At the PET-OMAD-S (machine-learned potential) level, LaAg2 (I4/mmm) (remark: without LO-TO splitting) shows a highest zone-center phonon of 131 cm⁻¹. According to DFT (r2SCAN), Ir2Cu2Pd (R-3m) (remark: without LO-TO splitting) has a highest zone-center phonon of 245 cm⁻¹. At the MACE-MPA-0+D3(BJ) (machine-learned potential) level, CsTiO6I (P312) (remark: without LO-TO splitting) shows a highest zone-center phonon of 666 cm⁻¹. According to DFT (PBEsol), CoInSi (P21/m) (+1% biaxial strain in the (010) plane) (remark: without LO-TO splitting) has a highest zone-center phonon of 401 cm⁻¹. According to PET-MAD-S 1.6 (machine-learned potential), BaAlGaSn2 (I-4m2) (remark: doubtful: it relaxed to a cell whose proportions differ from the given one's by over 8%; without LO-TO splitting) has a highest zone-center phonon of 222 cm⁻¹. At the SevenNet-l3i5 (machine-learned potential) level, TiTaPtAl5 (P4/mmm) (remark: without LO-TO splitting) shows a highest zone-center phonon of 321 cm⁻¹. At the DFT (PBEsol) level, Mg3CdHg2Se6 (C2/m) (using the Mg3CdHg2S6 cell parameters) (remark: without LO-TO splitting) shows a highest zone-center phonon of 353 cm⁻¹. According to DFT (r2SCAN), CsRbAg2Se2 (P4mm) (remark: without LO-TO splitting) has a highest zone-center phonon of 132 cm⁻¹. At the PET-MAD-S 1.6+D3(BJ) (machine-learned potential) level, Cd5ZnSe3Te3 (P3m1) (remark: without LO-TO splitting) shows a highest zone-center phonon of 221 cm⁻¹. At the rVV10 level, TlVF6 (R-3m) (using the TlTaF6 cell parameters) (remark: without LO-TO splitting) shows a highest zone-center phonon of 616 cm⁻¹. According to DFT (PBEsol), Al7P2Bi3Sb2 (R3m) (remark: without LO-TO splitting) has a highest zone-center phonon of 417 cm⁻¹. At the DFT (PBEsol) level, Mg2Cd3Se2Te3 (Imm2) (P = 2 GPa) (remark: without LO-TO splitting) shows a highest zone-center phonon of 301 cm⁻¹.